Computed values

formula  symmetry  expt.  functional  calculated bandgap [eV]
IrMo3  Pm-3n  band gap 0 eV (a metal, no gap)  DFT-LDA  0.00